DFT results

According to DFT-r2SCAN, PrMo2Si2C in P4/mmm has a crystal density of 6.86 g/cc, an energy above the convex hull of competing phases of 0 meV per atom and a density of states at the Fermi level of 0.46 per eV per atom.
At the r2SCAN+rVV10 level, aluminum phosphate in P2_1 shows a crystal density of 2.31 g/cc, an energy above the convex hull of competing phases of 23 meV per atom and a cohesive energy of 5.97 eV atom⁻¹. Experimentally, AlPO4 (trigonal, P3121) has a density of 2.56 g/cm³ (single crystal, 298 K).
According to r2SCAN+rVV10, Nd3Sb2Se in Immm has a crystal density of 6.89 g/cc, an energy above the convex hull of competing phases of -2 meV per atom and a density of states at the Fermi level of 0.30 per eV per atom.
According to DFT-r2SCAN, Ta2NbC3 in Immm has a crystal density of 12.17 g/cc, an energy above the convex hull of competing phases of 13 meV per atom, a cohesive energy of 8.21 eV atom⁻¹ and a density of states at the Fermi level of 0.31 per eV per atom.
At the DFT-HSE06 level, Ba8La15ScO32 in R-3m shows a crystal density of 5.53 g/cc and an energy above the convex hull of competing phases of 17 meV per atom.
At the DFT-r2SCAN level, Cs2RbYCl6 in Fm-3m shows a crystal density of 2.91 g/cc, an energy above the convex hull of competing phases of 28 meV per atom and a cohesive energy of 3.86 eV atom⁻¹.
According to DFT-r2SCAN, MoRu4Al3 in P4/mmm has a crystal density of 8.84 g/cc, an energy above the convex hull of competing phases of -34 meV per atom, a cohesive energy of 5.83 eV atom⁻¹ and a density of states at the Fermi level of 0.32 per eV per atom.
According to DFT-r2SCAN, Nd2Ni2Al in Immm has a crystal density of 7.18 g/cc, an energy above the convex hull of competing phases of 2 meV per atom and a density of states at the Fermi level of 0.68 per eV per atom.
At the r2SCAN+rVV10 level, Zr2SnC MAX phase in P63/mmc shows a crystal density of 7.25 g/cc, an energy above the convex hull of competing phases of -16 meV per atom, a cohesive energy of 6.70 eV atom⁻¹ and a density of states at the Fermi level of 0.39 per eV per atom. Experiment gives it a density of 7.16 g/cm³ (211 MAX phase, theoretical density from lattice parameters).
At the DFT-r2SCAN level, InGa2P3 in Cc shows a crystal density of 4.38 g/cc, an energy above the convex hull of competing phases of 15 meV per atom and a cohesive energy of 3.50 eV atom⁻¹.
According to DFT-r2SCAN, MgNi2Sn in P6_3/mmc (ISPIN = 1) has a crystal density of 7.06 g/cc, a cohesive energy of 3.74 eV atom⁻¹ and a density of states at the Fermi level of 0.58 per eV per atom.
According to DFT-r2SCAN, La2WN3 in Immm has a crystal density of 8.77 g/cc, an energy above the convex hull of competing phases of 55 meV per atom, a cohesive energy of 6.33 eV atom⁻¹ and a density of states at the Fermi level of 0.38 per eV per atom.
At the PBE0 level, MnZr8Si7O32 in C2 shows a crystal density of 5.25 g/cc and an energy above the convex hull of competing phases of 94 meV per atom.
According to r2SCAN+rVV10, ScIr2Sn2 in Pmmn has a crystal density of 11.59 g/cc, an energy above the convex hull of competing phases of 24 meV per atom, a cohesive energy of 5.93 eV atom⁻¹ and a density of states at the Fermi level of 0.27 per eV per atom.
At the DFT-r2SCAN level, MnCo5Al4 in P4/mmm shows a crystal density of 6.65 g/cc, an energy above the convex hull of competing phases of 16 meV per atom, a cohesive energy of 4.57 eV atom⁻¹ and a density of states at the Fermi level of 0.26 per eV per atom.
At the r2SCAN+rVV10 level, Sr3SnO5 in I4/mcm shows a crystal density of 5.44 g/cc, an energy above the convex hull of competing phases of 182 meV per atom and a cohesive energy of 5.22 eV atom⁻¹.
At the r2SCAN+rVV10 level, calcium digermanide in P-3m1 shows a crystal density of 4.52 g/cc, an energy above the convex hull of competing phases of 20 meV per atom, a cohesive energy of 4.00 eV atom⁻¹ and a density of states at the Fermi level of 0.11 per eV per atom.
According to DFT-r2SCAN, defect chalcopyrite zinc aluminum selenide has a crystal density of 4.27 g/cc, an energy above the convex hull of competing phases of -30 meV per atom and a cohesive energy of 3.67 eV atom⁻¹. When it is measured, the density is 4.37 g/cm³ (direct experimental density, not x-ray).
According to DFT-r2SCAN, ZrNbGe in Pnma has a crystal density of 7.64 g/cc, an energy above the convex hull of competing phases of 14 meV per atom, a cohesive energy of 6.10 eV atom⁻¹ and a density of states at the Fermi level of 0.51 per eV per atom.
At the DFT-r2SCAN level, Pu2Sn in P6_3/mmc shows a crystal density of 12.11 g/cc, an energy above the convex hull of competing phases of -4 meV per atom, a cohesive energy of 3.84 eV atom⁻¹ and a density of states at the Fermi level of 2.34 per eV per atom.
According to r2SCAN+D4, monoclinic germanium phosphide in C2/m has a crystal density of 4.00 g/cc. Experimentally, GeP (tetragonal high-pressure phase (distorted NaCl), quenched, I4mm) has a density of 4.9 g/cm³ (X-ray density).
At the r2SCAN+U level, YMoO3 in R-3 shows a crystal density of 5.80 g/cc and an energy above the convex hull of competing phases of 78 meV per atom.
At the DFT-r2SCAN level, Mg8Ir7VF48 in R-3 shows a crystal density of 5.22 g/cc, an energy above the convex hull of competing phases of 0 meV per atom and a cohesive energy of 4.33 eV atom⁻¹.
According to DFT-r2SCAN, ZnTe in F-43m has a crystal density of 5.61 g/cc and a cohesive energy of 2.44 eV atom⁻¹. In experiments on it, the density is 5.636 g/cm³ (cubic, single crystal, 298 K) and the cohesive energy is 2.28 eV per atom (heats of formation).
At the DFT-r2SCAN level, ordered Mg0.75Zn0.25S in Pmn2_1 shows a crystal density of 2.53 g/cc, an energy above the convex hull of competing phases of 26 meV per atom and a cohesive energy of 3.78 eV atom⁻¹.
According to DFT-r2SCAN, Y3Rh in Pnma (ISPIN = 1) has a crystal density of 5.63 g/cc, a cohesive energy of 4.96 eV atom⁻¹ and a density of states at the Fermi level of 1.233 per eV per atom.
At the DFT-r2SCAN level, K2AgVS4 in Fddd shows a crystal density of 2.87 g/cc, an energy above the convex hull of competing phases of -9 meV per atom and a cohesive energy of 3.74 eV atom⁻¹.
According to DFT-r2SCAN, Ti2FeRu3Rh2B2 in Pbam has a crystal density of 9.12 g/cc, an energy above the convex hull of competing phases of -5 meV per atom, a cohesive energy of 6.24 eV atom⁻¹ and a density of states at the Fermi level of 0.37 per eV per atom.
At the DFT-r2SCAN level, thallium hexafluorogermanate in P-3m1 shows a crystal density of 6.92 g/cc, an energy above the convex hull of competing phases of -57 meV per atom and a cohesive energy of 3.94 eV atom⁻¹.
At the r2SCANh level, Cu8Ga7SbO16 in Cm (ISPIN = 1) shows a crystal density of 6.30 g/cc.
According to DFT-PBEsol, Ca32Ti7MoN32 in P1 has a crystal density of 3.23 g/cc, an energy above the convex hull of competing phases of 7 meV per atom and a density of states at the Fermi level of 0.12 per eV per atom.
According to DFT-PBEsol, Heusler CuAuZn2 has a crystal density of 11.66 g/cc, an energy above the convex hull of competing phases of 19 meV per atom and a density of states at the Fermi level of 0.24 per eV per atom.